First-principles data

HSE06 hybrid DFT gives NiNbSi2 (P4/nmm, #129) (remark: doubtful: it includes the strain energy of another functional's geometry) a ΔHf of -0.65 eV atom⁻¹.

MACE-MPA-0 (machine-learned potential) predicts that Zn2CdMgSeS3 (Cm, #8) has a ΔHf of -0.86 eV atom⁻¹.